DFT results

When Tl2Ag2GeTe4 in Fmm2 is calculated with r²SCAN+rVV10, the occupied Ge 4s band center relative to the valence band maximum is -9.48 eV, the germanium 4p occupation number per atom is 2.5, the tellurium 5s occupation number per atom is 1.8, the occupied Te 5s band center relative to the valence band maximum is -11.07 eV, the tellurium 5p occupation number per atom is 4.4 and the occupied Te 5p band center relative to the valence band maximum is -2.48 eV.

When SrCuPuS3 in Cmcm is calculated with r2SCAN meta-GGA, the occupied S 3p band center relative to the valence band maximum is -3.67 eV.

We ran r2SCAN meta-GGA on ZnCuYP2 in P3m1 and found that its occupied P 3p band center relative to the valence band maximum is -3.83 eV.

When AlLiTeSe in Cc is calculated with r²SCAN+rVV10, the occupied Se 4p band center relative to the valence band maximum is -2.23 eV.

When CuPbCsS2 in P2/c is calculated with r²SCAN+rVV10, the occupied Cu 3d band center relative to the valence band maximum is -2.19 eV, the sulfur 3p occupation number per atom is 4.9 and the occupied S 3p band center relative to the valence band maximum is -2.45 eV.

We ran r²SCAN+rVV10 on InCdSrBr5 in C2/c and found that its occupied Br 4p band center relative to the valence band maximum is -1.91 eV.

We ran r2SCAN meta-GGA on CdCu2SiS4 in Pmn2_1 and found that its occupied S 3p band center relative to the valence band maximum is -4.17 eV.

We ran r2SCAN meta-GGA on CuBaBS3 in C2/m and found that its occupied S 3p band center relative to the valence band maximum is -2.84 eV.

When AlAgK2As2 in Ibam is calculated with r²SCAN+rVV10, the occupied As 4s band center relative to the valence band maximum is -10.27 eV, the arsenic 4p occupation number per atom is 4.3 and the occupied As 4p band center relative to the valence band maximum is -2.21 eV.

We ran r²SCAN+rVV10 on Eu2TeI2 in R-3m and found that its occupied Te 5p band center relative to the valence band maximum is -3.23 eV, its iodine 5p occupation number per atom is 5.3 and its occupied I 5p band center relative to the valence band maximum is -3.82 eV.

When LaLi2KI6 in R3 is calculated with r²SCAN+rVV10, the occupied I 5p band center relative to the valence band maximum is -1.09 eV.

When Rb2NaAsBr6 in P21/c is calculated with r²SCAN+rVV10, the occupied Br 4p band center relative to the valence band maximum is -1.38 eV.

We ran r2SCAN meta-GGA on AgLa2SbS5 in Cmc2_1 and found that its occupied Sb 5s band center relative to the valence band maximum is -8.42 eV, its antimony 5p occupation number per atom is 2.4, its sulfur 3p occupation number per atom is 4.7 and its occupied S 3p band center relative to the valence band maximum is -3.04 eV.

When Fe2SbCl8 in C2/m is calculated with r²SCAN+U+rVV10, the occupied Cl 3p band center relative to the valence band maximum is -2.87 eV.

When Rb2PbCdCl6 in Fm-3m is calculated with r²SCAN+rVV10, the occupied Cd 4d band center relative to the valence band maximum is -7.46 eV, the chlorine 3p occupation number per atom is 5.7 and the occupied Cl 3p band center relative to the valence band maximum is -2.20 eV.

We ran r²SCAN+rVV10 on K3Tl2AgBr6 in C2/m and found that its occupied Ag 4d band center relative to the valence band maximum is -1.59 eV, its bromine 4p occupation number per atom is 5.6 and its occupied Br 4p band center relative to the valence band maximum is -1.56 eV.

When LiK2AsS4 in Fddd is calculated with r²SCAN+rVV10, the occupied S 3p band center relative to the valence band maximum is -1.76 eV.

When MgSb6S8I4 in P-1 is calculated with r²SCAN+rVV10, the occupied I 5p band center relative to the valence band maximum is -1.52 eV.

We ran r²SCAN+rVV10 on RbLi2TlBr6 in R3 and found that its occupied Br 4p band center relative to the valence band maximum is -1.19 eV.

When KYMnS3 in Cmcm is calculated with r²SCAN+rVV10, the occupied S 3p band center relative to the valence band maximum is -2.35 eV.

When KSbBr4 in C2/c is calculated with r²SCAN+rVV10, the occupied Br 4p band center relative to the valence band maximum is -1.88 eV.

When Tl3NaRb4Br8 in R-3m is calculated with r²SCAN+rVV10, the occupied Br 4p band center relative to the valence band maximum is -1.32 eV.

When BaSb2Cl12 in P1 is calculated with r²SCAN+rVV10, the occupied Cl 3p band center relative to the valence band maximum is -1.79 eV.

We ran r²SCAN+U+rVV10 on KCoScBr6 in C2 and found that its occupied Br 4p band center relative to the valence band maximum is -1.51 eV.

When AcYTl2S4 in P2/m is calculated with r²SCAN+rVV10, the occupied Ac 5f band center relative to the valence band maximum is -3.19 eV, the sulfur 3p occupation number per atom is 4.7 and the occupied S 3p band center relative to the valence band maximum is -2.26 eV.

We ran r²SCAN+rVV10 on AcPtI in P-3m1 and found that its occupied I 5p band center relative to the valence band maximum is -3.14 eV.

We ran r²SCAN+rVV10 on AuYSrTe3 in P2_1/m and found that its occupied Te 5p band center relative to the valence band maximum is -2.60 eV.

When Hg2RbBSe4 in I222 is calculated with r²SCAN+rVV10, the occupied Se 4p band center relative to the valence band maximum is -2.17 eV.

When LiCs2GeBr5 in Cmc2_1 is calculated with r²SCAN+rVV10, the occupied Br 4p band center relative to the valence band maximum is -1.51 eV.

When NpPdBa2S6 in C2/m is calculated with r²SCAN+rVV10, the occupied Np 5f band center relative to the valence band maximum is -1.05 eV, the sulfur 3p occupation number per atom is 4.7 and the occupied S 3p band center relative to the valence band maximum is -2.53 eV.

When LiK2SbBr6 in R-3 is calculated with r²SCAN+rVV10, the occupied Br 4p band center relative to the valence band maximum is -1.89 eV.

When TcAg2TlCl8 in P-1 is calculated with r²SCAN+rVV10, the occupied Tc 4d band center relative to the valence band maximum is -3.80 eV, the chlorine 3p occupation number per atom is 5.4 and the occupied Cl 3p band center relative to the valence band maximum is -3.36 eV.